With rev-vdW-DF2//r2SCAN+rVV10, we obtain for atomic F adsorbed on chlorinated rutile TiO2(110), with 2.6 terminal Cl and 2.6 bridging Cl per nm² (coverage of 0.87 × 10¹⁴ cm⁻²) (remark: not checked against measurements; depends on the slab's thickness; a bond of the surface opens) an adsorption energy (negative if bound) of -3.52 eV and an adsorption energy (against half a free F2 molecule) of -2.34 eV.
Calculations on an O vacancy in amorphous In-Zn oxide (In:Zn = 1:5) (150-atom sample no. 6) with r2SCAN + transition-state theory (remark: a learned potential made the glass; not checked against measurements) yield an activation energy of the defect's diffusivity (charge +2, 100 to 400 °C) of 1.00 eV and a log10 of the diffusivity's Arrhenius prefactor in cm²/s (charge +2, 100 to 400 °C) of -2.0.